Formula & System & Functional & Remark & ¹⁷O quadrupole coupling constant (C_Q) [MHz] \\
\hline
InGaZnO$_{4}$ in the amorphous state & O atom (bonded to 1 In and 3 Zn; 3.38 Å from the defect) at an O vacancy (charge +2; the missing O was bonded to 2 Ga and 1 Zn; nearest metals Zn at 1.8 Å, Ga at 2.2 Å, Ga at 2.3 Å, Zn at 2.9 Å and Zn at 3.4 Å) & HSE06 on r2SCAN geometries & such values missed their lab check; a learned potential made the glass & -2.58 \\